DFT results

crystal  case  method  calculated HOMO–LUMO gap of the thin slab before reaction (including surface states) [eV]  vacuum-referenced highest occupied level of the unreacted slab [eV]  E_LUMO − E_vac of the slab before reaction [eV]  calculated E_LUMO − E_HOMO of the thin slab after the step (surface states counted, any volatile product removed) [eV]  E_HOMO (slab, vs. vacuum, after reaction, any gas product removed) [eV]  vacuum-referenced LUMO level of the slab after the step and desorption of any gaseous product [eV]
(101)-oriented alpha-cristobalite SiO₂ with a silanol number of 4.9 OH/nm2 (all single silanols)  reaction O-Zr(C5H5)(NMe2)(OH)* + H2O → O-Zr(C5H5)(OH)2* + HNMe2 (co-reactant's ligand exchange; following O-H* + ZrCp(NMe2)3 → O-Zr(C5H5)(NMe2)2* + HNMe2 and then O-Zr(C5H5)(NMe2)2* + H2O → O-Zr(C5H5)(NMe2)(OH)* + HNMe2; the grafted Zr is bonded to one O of the surface), A_cell = 1.63 nm²  HSE06-D3(BJ)//r²SCAN+rVV10  4.98  -6.01  -1.03  5.80  -7.05  -1.25